Calculated properties

Co (Fd-3m) | CHGNet 0.3.0 (machine-learned potential) | lowest zone-center optical phonon frequency (negative if imaginary): -171.7 cm⁻¹
ZrSiO4 (Cmmm), lattice parameters set to ZrGeO4 values | GGA-PBEsol | lowest zone-center optical phonon frequency (negative if imaginary): 71.80 cm⁻¹
Na3PSe4 (I-43m), on the lattice of Na3SbSe4 | GGA-PBE | lowest zone-center optical phonon frequency (negative if imaginary): 47.72 cm⁻¹ | relative permittivity ε_r (electronic contribution, averaged over directions): 4.866 | mean long-wavelength refractive index: 2.206 | Δn (n_e − n_o): 0.000
RuPdNi2Si4 (Pm) | SevenNet-l3i5 (machine-learned potential) (remark: doubtful: it relaxed to a cell whose proportions differ from the given one's by over 8%) | lowest zone-center optical phonon frequency (negative if imaginary): 103.2 cm⁻¹
PbRuO3 (Pm-3m) | MACE-MPA-0 (machine-learned potential) | lowest zone-center optical phonon frequency (negative if imaginary): -52.18 cm⁻¹
FeSi-type RuSi (P213), +3% uniaxial strain along [111] | PET-OMat-S (machine-learned potential) | lowest zone-center optical phonon frequency (negative if imaginary): 133.4 cm⁻¹
SnS2 (Ibam) | rVV10 | lowest zone-center optical phonon frequency (negative if imaginary): 53.07 cm⁻¹
NaBiSSe (R3m) | GGA-PBE | lowest zone-center optical phonon frequency (negative if imaginary): 72.92 cm⁻¹